DFT results

* Pt (platinum) (Fm3̄m, cubic), unsupported 0.68-nm-thick nanosheet with (111) faces, made, slab of 3 atomic layers, ordered O adlayer (7.5 atoms/nm²) on the top surface, 300 K, transport along [101̄]: r²SCAN on rescaled PBEsol geometries (remark: not checked against measurements) ballistic Landauer conductance per width 8.35 G₀/nm, Sharvin conductance per unit area 0.947 ×10¹⁵ S/m², per-area ballistic conductance ratio (G/A)/(G/A)_bulk 0.466, σ/σ_bulk (same constant τ) 0.293, ballistic conductance normalised by that of the bare film for the same transport direction 0.525
* amorphous HfO₂ with a surface fluorine density of 6.7 nm⁻², O atom (in CHO2; bonded to C, and to Hf of the surface; one of 2 alike) of reacted HCOOH (split into CHO2 (on Hf) and H (on O)), at a coverage of 0.84/nm²: PBEsol ΔSCF on r²SCAN+rVV10 geometries (remark: not checked against measurements; one small patch, and a learned potential made the glass; the surface is metastable, as it has a lower form; other products may be lower) O 1s binding energy shift relative to O bonded to C in gas-phase HCOOH -1.46 eV
* dissociation of Si₃H₈* into SiH₃SiH₂* and SiH₃* on the Si-terminated CoSi₂(111) slab precovered by CO at 3.6 per nm², 1.12 nm² surface supercell: harmonic transition-state theory on RPBE//rev-vdW-DF2 (remark: an adsorbed state may be short-lived) log10 of the reverse rate constant in s⁻¹ at 300 °C, per site at unit coverages -2.8
* splitting of surface-bound Si₂H₆ into 2 surface-bound SiH₃ fragments on molybdenum(321) with a pre-existing bromine coverage of 6.3 atoms per nm², 1.11 nm² surface supercell: harmonic transition-state theory on rev-vdW-DF2 (remark: this method missed its lab check on clean surfaces' barriers; the layer rearranges into a higher form than its reference, and a lower one may exist; the barrier may be far too high, as the path may not begin at the reactant's lowest pose; only an estimate, as no saddle converged) log10 of the reverse rate constant in s⁻¹ at 300 °C, per site at unit coverages -12.5
* amorphous InGaZnO4 (cooled at 3 K/ps), O atom (bonded to 2 In, 1 Ga and 1 Zn; 2.74 Å from the defect) at an O vacancy (charge +2; the missing O was bonded to 1 In and 1 Ga; nearest metals In at 2.3 Å, Zn at 2.9 Å, Ga at 3.1 Å, In at 3.2 Å and In at 3.3 Å): LAK on r²SCAN geometries (remark: such values missed their lab check; a learned potential made the glass; includes a lasting rearrangement of the glass) ¹⁷O QCC (C_Q) -1.97 MHz
* alpha-quartz SiO2 (P3221), C on Si's site next to a vacancy of O, net spin 1 μB at charge +1 and 0 μB at charge 0, in a metastable form at charge +1: HISS (remark: one charge is never the lowest (negative U); one vibration describes it poorly; from an extrapolated curve; such barriers missed their lab check, and real ones can be far lower) E_b,p (classical, CC diagram, q = 0 before capture) 0.01 eV
* Nb (Im-3m), Al on Nb's site at the 1/2⟨111⟩ edge dislocation, Burgers vector 1/2⟨111⟩, line along ⟨112⟩, glide plane (110), one defect per 8.0 Å of line: PBEsol distance between Al and its closest neighboring atom in the bulk 2.85 angstrom, Lowdin charge of Al, bulk -0.60 e
* B₂H₆ adsorbed on the hydroxylated bixbyite In₂O₃ (111) surface (3.4 bridging OH nm⁻²), coverage 0.56 per nm², reacted: split into 2 × BH2 (on O) and H2 (unbound), 4 B-H bonds opened and 1 H-H bond formed: r²SCAN+rVV10 (remark: not checked against measurements; electrons probably enter the slab's conduction band, so it's sensitive to the cell and method; other products may be lower) reactive adsorption energy relative to the gas-phase molecule (negative = exothermic) -0.95 eV